First-principles data

A-La2O3, manganese at the lanthanum position (MnLa), charge -1, spin 5/2, about C3v symmetry, nucleus: O with 1 Mn at 2.08 Å and 3 La at 2.41 to 2.48 Å, 2.08 Å from the atom with the most spin, mean of 3 alike / r2SCAN on HSE06 geometries / ¹⁷O quadrupolar coupling constant CQ: -1.63 MHz / net unpaired spin inside the atomic Voronoi polyhedron: 0.074 electrons
OH-terminated α-cristobalite SiO2(101) with 4.9 single Si-OH groups per nm², band of the O-H stretch of OH bonded to Hf and Si (one mode per cell) at the reacting site after the step O-HfCl3* + O → O-HfOCl2* + Cl (earlier: HfCl4 binds at O-H and loses Cl as HCl), 1.6 nm² cell / rev-vdW-DF2 (remark: the product may have lower forms) / average length of the bonds undergoing the stretching vibration: 0.980 Å
bixbyite In2O3, arsenic at the oxygen position (AsO), charge +3, As relaxed off the site, like an interstitial beside a vacancy / DFT (r2SCAN) / interatomic distance between As and the closest of the oxygen atoms neighboring it or its unrelaxed position: 1.83 Å / radial force constant for the shortest As–O contact (counting O atoms neighbouring As or its unrelaxed site): 14.6 eV/Å² / interatomic distance from As to its 2nd nearest O among the neighbours of As and of its original site: 1.84 Å / As–O stretching force constant for the 2nd nearest O atom among the neighbors of As and of its initial site: 13.7 eV/Å² / interatomic distance between As and the closest of the indium atoms neighboring it or its unrelaxed position: 2.55 Å / radial force constant for the shortest As–In contact (counting In atoms neighbouring As or its unrelaxed site): 8.6 eV/Å²
wurtzite AlN (space group P63mc), Au on Al's site, net spin 2 μB at charge 0 and 1 μB at charge -1 / DFT (r2SCAN) (remark: such values missed their lab check) / E_rel (q = 0, from the q = -1 geometry): 0.50 eV / mean number of phonons emitted (Huang–Rhys factor) on relaxing in charge state 0 from the charge -1 geometry: 12 / effective vibrational energy ħΩ of the charge 0 state along the 0/-1 configuration coordinate: 28 meV / E_rel (q = -1, from the q = 0 geometry): 0.53 eV / mean number of phonons emitted (Huang–Rhys factor) on relaxing in charge state -1 from the charge 0 geometry: 13 / effective vibrational energy ħΩ of the charge -1 state along the 0/-1 configuration coordinate: 30 meV
InGaZnO4 in the amorphous phase, Zn atom (neighbours O at 1.96, 2.00 and 2.03 Å; H at 1.57 Å; nearest metal Zn at 2.72 Å; 1.57 Å from the defect) at an O vacancy with one H 2.3 Å away (charge +1; as H on metal; the missing O was bonded to 1 In, 1 Ga and 2 Zn; the metals nearest to the vacant site are Ga at 2.0 Å, Zn at 2.2 Å, Zn at 2.4 Å, In at 3.0 Å and Ga at 3.1 Å) / r2SCAN ΔSCF (remark: not checked against measurements; a learned potential made the glass; without the cell's charged background, about 0.2 eV higher per unit of positive charge) / ΔBE(Zn 2p) relative to the Zn mean in the defect-free film: 0.10 eV
gas-phase reaction WBr4F + HF → WBr3F2 + HBr / PW6B95-D3(BJ)//ωB97X-D3(BJ) (remark: the same calculation in ωB97M-V missed its lab check on transition metals' reaction enthalpies; strong spin-orbit coupling is left out) / enthalpy of reaction at 298 K: -8.3 kJ/mol
monoclinic ZrO2 (space group P21/c), N on O's site, on the O site with 3 Zr neighbours at a mean 2.09 Å, net spin 1 μB at charge +2 and 0 μB at charge +1, in a metastable form at charge +2 / DFT (r2SCAN) (remark: one charge is never the lowest (negative U); such energies were too low in their lab check) / vertical emission energy for radiative electron capture at charge state +2: 1.98 eV
CoSi2 (space group Fm-3m), cleavage through a sheet of Nb on Co sites in the (111) plane, fluorite-type structure, 2.05 Nb per nm² or 1 per 4 primitive cells of the plane, neutral cell, cut between atomic planes 1.53 Å apart, with Si outermost on both sides / DFT (r2SCAN) (remark: not checked against measurements) / rigid ΔW_sep per Nb atom (doped minus pure crystal): -0.52 eV / maximum traction under rigid separation: 29.0 GPa / relative change in maximum cleavage stress compared with the pristine crystal: -5.5 %